DFT results

Formula  System  Method  Remark  Result
a-In–Ga–Zn–O with cation ratio In:Ga:Zn = 1:3:2  O atom (bonded to 1 Ga and 2 Zn; 2.73 Å from the defect) at interstitial H (charge -1; as a hydroxyl; nearest metals Zn at 2.3 Å, Ga at 2.4 Å, Ga at 2.4 Å, In at 2.8 Å and In at 3.2 Å)  DFT-r2SCAN  such values missed their lab check; a learned potential made the glass; metals trap two of the electrons, and in HSE06 such forms are almost never as stable as charge +1; includes a lasting rearrangement of the glass  ¹⁷O C_Q 4.42 MHz; EFG asymmetry parameter η 0.74
the gas-phase reaction Pd(PF3)2 → Pd(PF3) + PF3  -  ωB97M(2)//PBE0-D3(BJ)  not checked against measurements  bond-breaking enthalpy at 298 K 126.4 kJ/mol
gas-phase reaction Zr(NMe2)4(OH2) → Zr(NMe2)4 + H2O  -  PBE0-D3(BJ)  not checked against measurements  bond-breaking enthalpy at 298 K 28.0 kJ/mol; reaction entropy at a temperature of 298 K and a pressure of 1 bar 141 J/(mol K)
amorphous InGaZnO4 (cooled at 3 K/ps)  interstitial H (charge 0; as H on metal; nearest metals Zn at 1.7 Å, Zn at 1.7 Å, Ga at 2.8 Å, In at 3.1 Å and In at 3.2 Å)  DFT-r2SCAN  not checked against measurements; a learned potential made the glass; the structure isn't a minimum in HSE06; this form is never the stable one in HSE06  second-moment width √M2 of the full In, Ga and H ESR hyperfine envelope 14.7 mT; second-moment width √M2 of the full In, Ga and H ESR hyperfine envelope omitting the nucleus with the largest share of M2 8.2 mT; fractional spin participation ratio in a supercell of approximately 170 atoms 0.045
polar orthorhombic (Pca21) ZrO2 with Ca on 6.25% of the cation sites and W on 6.25% of the cation sites  stress-free, one quasi-random Zr28Ca2W2O64 cell  DFT (LDA)  not checked against measurements  a-axis length 5.210 angstrom; b 5.021 angstrom; c-axis length 5.040 angstrom
am-In2O3  O atom (bonded to 4 In; 2.63 Å from the defect) at an O vacancy holding two H (charge +2; as one H on metal and a hydroxyl; the missing O was bonded to 4 In; nearest metals In at 2.0 Å, In at 2.3 Å, In at 2.4 Å, In at 3.0 Å and In at 3.7 Å)  LAK on r2SCAN geometries  such values missed their lab check; a learned potential made the glass  ¹⁷O C_Q 2.61 MHz
dissociative electron ionisation of an isolated CH2FCHF2 molecule giving neutral CHF2CHF, H⁺ and 2 outgoing electrons  parent molecule: 1,1,2-trifluoroethane  B2GP-PLYP-D3(BJ)//ωB97X-D3(BJ)  this method's mean absolute error is over its lab check's limit  reaction threshold energy from thermochemistry at 0 K 17.78 eV
a-In–Ga–Zn–O with cation ratio In:Ga:Zn = 2:1:2  In atom (with a share of the trapped electrons; neighbours O at 2.15, 2.19, 2.19 and 2.19 Å; nearest metal Zn at 2.76 Å; 1.76 Å from the defect) at an O vacancy (charge 0; the missing O was bonded to 1 In, 1 Ga and 1 Zn; nearest metals Zn at 1.7 Å, In at 1.8 Å, Ga at 2.4 Å, Zn at 2.9 Å and In at 3.2 Å)  LAK ΔSCF on r2SCAN geometries  not checked against measurements; a learned potential made the glass  In 3d core-level binding energy shift relative to the In average in the defect-free film -0.61 eV